GaAlS2Se (Cm), -1.2% uniaxial strain along [010] | PET-OMAD-S (machine-learned potential) | E<sub>strain</sub>: 0.843 meV/atom | σ<sub>uniaxial</sub> (tensile > 0): -1.050 GPa
CuRbS (Cmcm) | DFT (r2SCAN) (remark: doubtful) | orientationally averaged effective hole mass (harmonic average): 1.302 m_e
CuCrNb<sub>2</sub> (Fm-3m) | DFT-LDA | calculated bandgap energy: 0.00 eV
B<sub>5</sub>N<sub>3</sub>P<sub>2</sub> (Cm) | DFT-LDA (remark: doubtful: it includes the strain energy of another functional's geometry) | enthalpy of formation: -0.68 eV per atom
ordered K<sub>2</sub>S<sub>0.5</sub>Se<sub>0.5</sub> (R-3m) | BLYP+D3 (remark: doubtful: it includes the strain energy of another functional's geometry) | enthalpy of formation: -1.41 eV per atom
Sr2CdP2 (Cmc21) | DFT (r2SCAN) | orientationally averaged effective hole mass (harmonic average): 0.383 m_e
ZnCu6Si (P-6m2) | PET-MAD-S 1.6 (machine-learned potential) (remark: without LO-TO splitting) | top zone-centre optical mode: 277 cm⁻¹
ZnNb (P4/mmm) | PET-MAD-S 1.6 (machine-learned potential) (remark: without LO-TO splitting) | top zone-centre optical mode: 242 cm⁻¹
Ag<sub>2</sub>WNbTa<sub>2</sub> (Cmmm) | MACE-MPA-0 (machine-learned potential) | enthalpy of formation: 0.34 eV per atom
Li4HgN2 (R-3m) | hybrid DFT (HSE06) | calculated bandgap energy: 1.22 eV
LaZn2GaGe (Imm2) | DFT (r2SCAN) | DOS near E<sub>F</sub> (about ±0.2 eV): 0.262 states/eV per atom | Drude ħω_p (rms average over x, y and z): 3.499 eV | directionally averaged resistivity–mean free path product: 27.87 10⁻¹⁶ Ω m²
Sn3SbO4F3 (R3) | hybrid DFT (HSE06) | effective mass of electrons: 1.46 m_e
TaGe2 (Fddd) | DFT-LDA (remark: doubtful: it includes the strain energy of another functional's geometry) | enthalpy of formation: -0.26 eV per atom
Nb2V3Al (R-3m), -2.4% biaxial strain in the (11-20) plane | hybrid DFT (HSE06) | lowest optical phonon frequency at Γ (imaginary shown as negative): 150.2 cm⁻¹
Ta<sub>6</sub>BSi<sub>2</sub> (P-62m) | hybrid DFT (HSE06) | calculated bandgap energy: 0.00 eV
ordered Zn<sub>0.5</sub>Cd<sub>0.5</sub>P<sub>2</sub> (Pc), +4.5% shear strain between [010] and [001] | DFT (PBEsol) | static ε<sub>r</sub>: 11.6